DFT results

Within PBEsol ΔSCF on r²SCAN+rVV10 geometries, a surface Al atom (bonded to 6 Ru and 3 Al, and to F of the adsorbate; level with the adsorbate-free surface's top heavy atom) beside reacted CF2 (split into CF (on Ru) and F (on Al)) on bare RuAl(110) surface (surface coverage 1.00 nm⁻²) (remark: its lab check passed, but had no case like this; other products may be lower) is found to have a core-level Al 2p3/2 binding-energy shift (relative to the substrate's own line) of 1.04 eV.

An O atom (neighbours Zn at 1.97 Å (which has 4 O), In at 2.10 Å (5 O), In at 2.29 Å (7 O), In at 2.34 Å (6 O); 2.83 Å from the defect) at interstitial H (charge -1; as H on metal; nearest metals Ga at 1.6 Å, In at 2.2 Å, Ga at 3.0 Å, Zn at 3.0 Å and Ga at 3.3 Å) in amorphous mixed oxide of indium, gallium and zinc in the atomic proportions 2:3:1 was studied in r²SCAN ΔSCF (remark: not checked against measurements; a learned potential made the glass; usually not the lowest form at this charge; includes a lasting rearrangement of the glass; without the cell's charged background, about 0.2 eV higher per unit of positive charge), where its core-level O 1s binding-energy shift (relative to its element's mean in the defect-free film) equals -1.21 eV.

Within HSE06+rVV10 on r²SCAN+rVV10 geometries, Zn adatom on free-standing 1L 1H-WS2 with a V_W + 3V_S defect complex of adjacent sites, cut from the upper face (remark: the same calculation in r2SCAN+rVV10 missed its lab check) is found to have a binding energy (at its deepest site, against the free atom, positive if bound) of 1.66 eV, an energy relative to the free atom (at the transition state for passing through) of -1.50 eV, an energy relative to an adatom on the pristine sheet (at its deepest site) of -1.46 eV and an energy relative to an adatom on the pristine sheet (at the transition state for passing through) of -1.31 eV.

Within detailed balance with unit sticking on r²SCAN+rVV10//rev-vdW-DF2, CH3 adsorbed on C49 TiSi2(021) with Si termination (a < c < b setting) (remark: the same calculation in rev-vdW-DF2 missed its lab check on binding energies) is found to have a log10 of the desorption rate constant in s⁻¹ (200 °C) of -10.7, a log10 of the desorption rate constant in s⁻¹ (300 °C) of -6.0 and a log10 of the desorption rate constant in s⁻¹ (400 °C) of -2.7.

Within ωB97M(2)//PBE0-D3(BJ), the gas-phase reaction TaF4(NMe2) → TaF4 + NMe2 (remark: not checked against measurements) is found to have a bond dissociation enthalpy at 298 K of 368.3 kJ/mol.

a proton sitting on O at the 180° domain wall parallel to (100) in the polar orthorhombic Pca2₁ phase of HfO2 (defect of charge +1 at the 3-coordinated O site (0.25, 0.75, 0.25) in paraelectric parent coordinates, one per 51 Å² of wall, tetragonal pattern unreversed, polar layers unshifted) was studied in HSE06 on r²SCAN+rVV10 geometries (remark: not checked against measurements; the fixed cell favours places midway through a step; uncorrected for its images' field, which can attract the wall), where its binding energy to the wall (positive if they attract) equals 0.005 eV.

Within HSE06 ΔSCF on r²SCAN geometries, a Ga atom (neighbours O at 1.84, 1.87 and 1.88 Å; H at 1.56 Å; nearest metal Zn at 2.94 Å; 1.56 Å from the defect) at interstitial H (charge -1; as H on metal; nearest metals Ga at 1.6 Å, Ga at 2.4 Å, In at 2.4 Å, Zn at 2.5 Å and Zn at 3.2 Å) in amorphous mixed oxide of indium, gallium and zinc in the atomic proportions 1:1:2 (remark: not checked against measurements; a learned potential made the glass; usually not the lowest form at this charge; without the cell's charged background, about 0.2 eV higher per unit of positive charge) is found to have a core-level Ga 2p binding-energy shift (relative to its element's mean in the defect-free film) of -0.37 eV.

Co at the symmetric [1-210] tilt grain boundary with (10-13) boundary plane in hcp Ru (one segregated atom for every 0.67 nm² of boundary) was studied in DFT (PBEsol) (remark: only its sign in r2SCAN was checked against measurements), where its Rice-Wang change in the work of separation per solute atom (negative if embrittling) (solute left where the cleavage finds it) equals -0.12 eV.

An Ir substitutional on Ga (Ir_Ga) in CuAu-I ordered In0.5Ga0.5As (P-4m2) (overall spin moment 0 μB when the defect charge is +2, 1 μB when it is +1) was studied in r²SCAN + one-dimensional multiphonon theory with HSE06 coupling (remark: one charge would lose its carrier to a band; from an extrapolated curve; other routes probably dominate; such values missed their lab check badly, and real capture can be far faster), where its direct multiphonon capture cross-section at 300 K (electron capture at charge +2) equals 5.5e-18 cm².

Within RPBE + transition-state theory with r²SCAN vibrations, La_Al–V_Al defect complex in cubic Al2La (Fd-3m) (remark: the same calculation in r2SCAN missed its lab check on diffusion in compounds) is found to have a log10 of the defect's own diffusion coefficient in cm²/s at 300 °C of -15.4.

The reaction Si-N + H2 → Si-H + H-N of one molecule with one Si-N bond in non-crystalline SiCN hydrogenated to 39 at.% H (cell formula Si36N22C28H54) (attack at Si bearing 1 N and 3 C, one 1.77 Å bond chosen as representative, leaving N attached to 3 Si with its other bonds 113° and 119° from it) was studied in PBE0-D3(BJ) on r²SCAN+rVV10 geometries (remark: the same calculation in r2SCAN+rVV10 missed its lab check on reaction energies; the glass is a bond-switching model), where its reaction energy (from the free gas and the empty glass, negative if favourable) equals 1.18 eV.

A Ge substitutional on S (Ge_S) in 1T-hafnium disulfide was studied in r²SCAN+rVV10, where its distance from the Ge atom to its nearest neighbour, Hf (charge -2) equals 2.59 Å and its displacement of the Ge atom from the lattice site (charge -2) equals 0.30 Å.